Task: estimate the r²SCAN+U result for Ca8La8Mn7Fe8VO48 in P1.
Answer: magnetic moment 0.8 μB per atom